{"compound": "the aqueous oxidation of the Si-C bond of Si(OSiH3)(OH)2-CH3 (a cluster model of a low-k organosilicate) by peracetic acid", "system": "3 further explicit waters, etchant at 1 mol/L, multistep oxidation", "method": "PBE0-D3(BJ)/SMD//B3LYP-D4", "remark": "this method missed its lab check", "complexation free energy at 25 °C (reactant complex minus separated reactants) [kJ/mol]": 14.1, "Gibbs activation energy ΔG‡ of TS1 measured from the separate reactants (4 H transfers with formation of the Si-O bond, 25 °C) [kJ/mol]": 103.1, "free energy ΔG of the reaction intermediate referenced to infinitely separated reactants (adduct, 25 °C) [kJ/mol]": 64.3, "Gibbs energy of the second transition state relative to the separated reactants (C-O forms, Si-C breaks, O-O breaks and 3 H transfers, 25 °C) [kJ/mol]": 138.2, "product-complex free energy at 25 °C, referenced to the free reactants [kJ/mol]": -319.1}
{"compound": "interstitial Fe atom close to the interface between SiO₂ and Si(001) (model no. 2)", "system": "1.5 Å into the Si from interface 1, bonded to 4 O at charge +2, bonded to 6 Si at charge -2, Fermi level at the VBM of Si, against bcc Fe", "method": "HISS", "remark": "one site in one model; includes a wider rearrangement of the stack; a hybrid's energy for a metal is a doubtful reference; not checked against measurements", "formation energy for a defect charge of -1 [eV]": 4.27}
{"compound": "baddeleyite-type hafnia", "system": "tungsten replacing hafnium paired with sulfur replacing oxygen, charge +2, on the O site with 3 Hf at 2.04 to 2.14 Å, atom: S with 1 W at 2.28 Å, 4 Hf at 2.43 to 3.21 Å and 7 O at 2.60 to 2.92 Å, part of the defect", "method": "r²SCAN", "net Bader charge on S in the ground state [e]": -0.90}
{"compound": "non-crystalline In-Ga oxide of metal composition In:Ga = 1:2", "system": "Ga atom (neighbours O at 1.86, 1.93, 2.05 and 2.11 Å; H at 1.56 Å; nearest metal Ga at 3.02 Å; 1.56 Å from the defect) at an O vacancy holding one H (charge -1; as H on metal; the missing O was bonded to 1 In and 2 Ga; nearest metals Ga at 1.6 Å, In at 1.7 Å, Ga at 2.1 Å, Ga at 3.2 Å and Ga at 3.8 Å)", "method": "LAK ΔSCF on r²SCAN geometries", "remark": "not checked against measurements; a learned potential made the glass; metals trap two of the electrons, and in HSE06 such forms are almost never as stable as charge +1; without the cell's charged background, about 0.2 eV higher per unit of positive charge", "Ga 2p binding energy relative to the average for gallium in the defect-free film [eV]": -0.44}
{"compound": "bare Si(100)-p(2×2) surface with asymmetric dimers", "system": "one impact of a neutral 25 eV Ar atom, incident at 75° from the normal, on a line that passes 1.56 Å from Si at the top and 1.55 Å from Si 0.7 Å below the top, slab at 0 K, at the moment of the greatest force on the projectile", "method": "PBEsol on r²SCAN geometries", "remark": "not checked against measurements; one trajectory, not a mean", "E_pot relative to the resting slab plus the isolated projectile [eV]": 2.59}
{"compound": "BaSnO3", "space_group": "Pm-3m", "system": "cubic perovskite structure, in tension along [100], other stresses relaxed", "method": "RPBE", "σ_true (tension, ε = 1%) [GPa]": 1.82, "σ_true (tension, ε = 2.5%) [GPa]": 4.21, "σ_true (tension, ε = 5%) [GPa]": 7.44}
{"compound": "Rh(acac)(cod) adsorbed on Rh(211) precovered with 4.5 Si per nm²", "system": "1.78 nm² cell, acac: acetylacetonate, cod: 1,5-cyclooctadiene", "method": "rev-vdW-DF2", "remark": "this method missed its lab check on clean surfaces; the clean surface was searched harder than the layer; it binds differently on the clean surface", "ΔE_ads relative to the clean surface (positive = weaker adsorption) [eV]": 0.32}
{"compound": "4H-silicon carbide", "system": "beryllium replacing silicon, 4H polytype, charge -1, spin 1/2, on the hexagonal site of Si, about Cs symmetry, nucleus: C with 1 Be at 1.83 Å and 3 Si at 1.84 to 1.85 Å, 3.23 Å from the atom with the most spin", "method": "PBEsol on HSE06 geometries", "¹³C isotropic hyperfine parameter a_iso [MHz]": 4.14, "dipolar part of the ¹³C hyperfine interaction, (A∥ − A_iso)/2 [MHz]": 3.57, "spin density integrated over the atom's Voronoi cell [electrons]": 0.033}